First-principles data

We ran rev-vdW-DF2//r2SCAN+rVV10 on the reaction O-H* + AlMe2(OiPr) → O-AlMe(OiPr)* + CH4 (AlMe2(OiPr) = isopropoxodimethylaluminium) at a full inhibitor layer of acetylacetone (enol) (bound by Hacac + OH* → C5H7O2* + H2O; 3.6 per nm²) on amorphous Al2O3 with 7.2×10¹⁴ OH/cm² (1.11 nm² surface unit cell) (remark: not checked against measurements; one patch of a glass that a learned potential made; the slab has a lower form) and found that its transition-state energy (relative to the separated reactants) is 0.13 eV, its activation barrier (from the adsorbed state) is 1.56 eV, its shift of the transition-state energy by the inhibitor (inhibited less uninhibited surface, each at its best site) is 1.73 eV, its reaction energy (from the separated reactants to the adsorbed products) is -1.68 eV and its reaction energy (from the separated reactants to the separated products) is -1.67 eV.
When an inhibitor layer of trimethoxy(phenyl)silane (bound by SiPh(OMe)3 + H* → SiC8H11O2* + CH4O) on amorphous SiO2 with 4.1×10¹⁴ OH/cm² (1.45 nm² surface unit cell) is calculated with HSE06-D3(BJ)//r2SCAN+rVV10 (remark: r2SCAN+rVV10 missed its lab check on layers' densities and losses; one patch of a glass that a learned potential made; the slab has a lower form; this layer may not form), the saturation coverage (until sites run out or further molecules gain over 0.5 eV less than the first) is 2.1 molecules per nm².
We ran DD-PBE0 on r2SCAN geometries on one extra Ca atom in amorphous SiC:H containing 42% H (in the 0 charge state, mean over the most stable site of each cell) (remark: not checked against measurements; the glass is a bond-switching model; the glass settled further in some cells) and found that its solution energy (against a free Ca atom) is -1.59 eV.
We ran PBE0-D3(BJ)/SMD//B3LYP-D4 with no outer waters and a literature proton hydration energy on [SbCl2(OH)2]⁻(aq) + Cl⁻(aq) + H⁺(aq) ⇌ [SbCl3(OH)]⁻(aq) + H2O (remark: not checked against measurements, and ωB97M-V/SMD's mean absolute error on binding constants is 8.1 log units) and found that its log10 of the equilibrium constant at 25 °C is 10.2.
When the initial uptake of tricarbonyl(1,3-cyclohexadiene)ruthenium with no inhibitor on clean W(110) surface versus an a-SiO2 surface with 4.1 OH groups per nm² (p_precursor = 10 Pa) is calculated with transition-state theory on rev-vdW-DF2//r2SCAN+rVV10 (no better than guessing on published processes) (remark: this method missed its lab check on sticking probabilities; first steps on ideal surfaces, not a film's selectivity; one patch of a glass that a learned potential made; the limits are for a further step that takes 1 s or no time; the slab has a lower form; this approach missed its lab check on selectivity; uptake on SiO2 may be too low; uptake on W(110) may be too high), the lower limit of log10 of the uptake rate on W(110) over that on SiO2 (150 °C) is 5.1, the lower limit of log10 of the uptake rate on W(110) over that on SiO2 (250 °C) is 5.2, the lower limit of log10 of the uptake rate on W(110) over that on SiO2 (350 °C) is 5.3, the upper limit of log10 of the uptake rate on W(110) over that on SiO2 (150 °C) is 14.5, the upper limit of log10 of the uptake rate on W(110) over that on SiO2 (250 °C) is 14.6 and the upper limit of log10 of the uptake rate on W(110) over that on SiO2 (350 °C) is 12.9.
When cyclo[C(CH2CH3)(SiH3)CHCHCHCH]* → cyclo[C(CH2CH3)(SiH2)CHCHCHCH]* + H* on Ni/Si-terminated NiSi(111) is calculated with harmonic transition-state theory on r2SCAN+rVV10//rev-vdW-DF2 (remark: the same calculation in rev-vdW-DF2 missed its lab check on barriers; no saddle, as the path falls straight to the products), the log10 of the forward rate constant in s⁻¹ (200 °C) is 12.0, the log10 of the forward rate constant in s⁻¹ (300 °C) is 12.2, the log10 of the forward rate constant in s⁻¹ (400 °C) is 12.2, the log10 of the backward rate constant in s⁻¹ (300 °C, per site at unit coverages) is 4.0 and the log10 of the reaction probability per collision from the gas (300 °C) is 0.0.
When a surface Ru atom (bonded to 6 Al and 4 Ru, and to I of the adsorbate; 0.1 Å above the adsorbate-free surface's top heavy atom; one of 5 alike) beside reacted SiI4 (split into ISi (on Ru) and 3 × I (on Ru)) on bare RuAl(110) surface (adsorbed at an areal density of 1.00/nm²) is calculated with r2SCAN ΔSCF on r2SCAN+rVV10 geometries (remark: its lab check passed, but had no case like this; its calibration, in a metal, may not carry over; other products may be lower), the core-level Ru 3d5/2 binding energy (from the Fermi level, calibrated to one measured line) is 278.75 eV.
We ran B2GP-PLYP-D3(BJ)//ωB97X-D3(BJ) on the gas-phase ion-pair formation e⁻ + SnMe3(vinyl) → SnMe2(vinyl)⁺ + CH3⁻ + e⁻ (remark: not checked against measurements) and found that its thermochemical threshold energy at 0 K is 9.17 eV.
When the gas-phase dissociation CuF(dmap)⁻ → CuF⁻ + dmap (dmap: 1-dimethylamino-2-propoxo) is calculated with ωB97M-V//ωB97X-D3(BJ) (remark: not checked against measurements), the dissociation energy at 0 K is 4.02 eV.
When As6 Mg4 Rh7 (Im-3m, no. 229) (structure optimized with r2SCAN) is calculated with PBEsol + Boltzmann transport with a constant mean free path (remark: not checked against measurements), the transverse orbital magnetoresistance Δρ/ρ (averaged over three axes, with field times mean free path at 100 T nm) is 3.5 %, the transverse orbital magnetoresistance Δρ/ρ (averaged over three axes, with field times mean free path at 1000 T nm) is 65 %, the longitudinal orbital magnetoresistance Δρ/ρ (averaged over three axes, with field times mean free path at 100 T nm) is 1.4 % and the longitudinal orbital magnetoresistance Δρ/ρ (averaged over three axes, with field times mean free path at 1000 T nm) is 22 %.
We ran DFT-r2SCAN on an O atom (bonded to 2 In and 2 Ga; 3.31 Å from the defect) at an O vacancy holding two H (charge 0; as two H on metals; the missing O was bonded to 1 In and 2 Ga; nearest metals Ga at 1.9 Å, Ga at 2.0 Å, In at 2.2 Å, In at 3.2 Å and Ga at 3.2 Å) in amorphous oxide of In and Ga in the atomic ratio 1:1 (remark: such values missed their lab check; a learned potential made the glass) and found that its quadrupole coupling C_Q of ¹⁷O is -3.30 MHz and its field-gradient asymmetry η is 0.41.
We ran r2SCAN+rVV10 on polar orthorhombic (Pca21) Hf0.5Zr0.5O2 with Ca on 3.12% of the cation sites and compensating vacancies on 1.56% of the O sites ((111) film at +3% biaxial strain, one quasi-random Zr16Hf15CaO63 cell, single domain, axis 1 the long one and 3 along the polarization as counted from fluorite) and found that its clamped-ion piezoelectric constant e33 is 0.56 C/m², its internal-strain part of the piezoelectric constant e33 is -1.83 C/m² and its clamped-ion elastic constant C33 is 412 GPa.
When Pca2₁ ZrO2 with 6.25% Y on cation sites, compensated by vacancies on 1.56% of O sites ((111) film, +2% biaxial strain, one Zr30Y2O63 SQS) is calculated with r2SCAN+rVV10 (remark: not checked against measurements), the mean static permittivity (at fixed strain) is 29.1, the static permittivity normal to the film (at fixed strain) is 28.1, the mean optical permittivity is 4.96, the static permittivity along the long axis a (at fixed strain) is 22.3, the static permittivity along b (at fixed strain) is 30.0 and the static permittivity along the polar axis c (at fixed strain) is 35.0.
We ran DFT-r2SCAN on the point defect Li_Zn in zinc oxide (ground-state configuration in each charge state) (remark: unreliable, as a carrier is only weakly bound; not checked against measurements) and found that its slope of the formation energy with tensile biaxial strain in the (001) plane (charge 0) is 49 meV/%, its slope of the formation energy with tensile strain under uniaxial stress along [100] (charge 0, minimum over orientations) is 13 meV/% and its slope of the formation energy with tensile strain under uniaxial stress along [100] (charge 0, maximum over orientations) is 13 meV/%.
When an O atom (bonded to 4 In; 3.62 Å from the defect) at an O vacancy (charge +2; the missing O was bonded to 2 In and 1 Ga; nearest metals Ga at 1.9 Å, In at 2.2 Å, In at 2.2 Å, In at 3.4 Å and In at 3.8 Å) in amorphous indium gallium zinc oxide with an atomic ratio of In:Ga:Zn = 3:1:1 is calculated with DFT-r2SCAN (remark: not checked against measurements; a learned potential made the glass; includes a lasting rearrangement of the glass; without the cell's charged background, about 0.2 eV higher per unit of positive charge; with the core hole its sign may differ), the initial-state O 1s binding-energy shift (relative to its element's mean in the defect-free film) is -0.15 eV and the initial-state O 1s binding-energy shift (relative to the same atom without the defect) is 0.11 eV.
We ran rev-vdW-DF2//r2SCAN+rVV10 on the etch step *RhBr + *Br → RhBr2(g) (the Rh is an adatom, and takes Br from the terrace) on Rh(111) with 4.0×10¹⁴ Br/cm² on its terrace (surface unit cell of 0.99 nm²) (remark: not checked against measurements; a higher saddle may lie on the way; another form of the site takes a further ligand with no barrier; its electronic state is in doubt; r2SCAN+rVV10's magnetism here may be an artefact; the open-shell product is less sure) and found that its overall barrier (largest rise from any state to a later one, desorption included) is 4.44 eV.